- Cr₂Ag₂SbS₆ [C2/m], (010) facet, t_film = 5.4 Å: HISS electron affinity 4.55 eV
- Pb₄SnSe₅ [C2/m], (100) facet, t_film = 6.2 Å: HSE06 electron affinity 3.85 eV
- Rh2O3 [Pbcn], (100) surface, 14.5 Å film: PBEsol electron affinity 4.33 eV
- SnPt₃S₂Se₆ [Pm], free-standing 2D crystal, 1-layer: HSE06+D3 (remark: doubtful) electron affinity 4.45 eV
- GaAlNAs [Pmn2₁], (100) facet, t_film = 8.7 Å: PBEsol+D3 electron affinity 3.97 eV
- Li₂TeCl₆ [P3̄1m], free-standing 2D crystal, 3-layer-thick film: r2SCAN+D3(BJ)-ATM electron affinity 4.39 eV
- Fr₂PtH₂ [I4/mmm], (100) facet, t_film = 4.4 Å: r2SCAN+SOC electron affinity 0.96 eV
- Ga2NAs [R3m], (11-20) surface, 5.4 Å film: WC electron affinity 4.55 eV
- InSeO₃F [P1̄], (100) facet, t_film = 8.2 Å: HSE06 electron affinity 3.94 eV
- Sc₄GeTe₄ [C2/m], (110) facet, t_film = 11.3 Å: HSE06 electron affinity 4.09 eV
- Mo₅S₃Se₇ [Cm], free-standing 2D crystal, 2-layer-thick film: r2SCAN (remark: doubtful) electron affinity 4.20 eV
- RhAsP [P2₁/c], (010) facet, t_film = 11.8 Å: HSE06 electron affinity 4.92 eV